## α-cristobalite SiO2(101) with a single-silanol density of 4.9 nm⁻², reaction O-SiCl3* + N2H4 → O-SiCl2(NHNH2)* + HCl (co-reactant's ligand exchange; following O-H* + SiCl4 → O-SiCl3* + HCl; the grafted Si is bonded to one O of the surface), slab area 1.63 nm² per cell
RPBE//r²SCAN+rVV10 results
remark: not checked against measurements
adsorption energy prior to reaction (negative values indicate binding): -0.48 eV
overall reaction energy ΔE (isolated reactants → isolated products): 0.20 eV
overall reaction energy at the most favourable site found (isolated reactants → isolated products): 0.09 eV
energy of reaction with all products still adsorbed, relative to the isolated reactants: 0.13 eV
E_des of the gas-phase product: 0.07 eV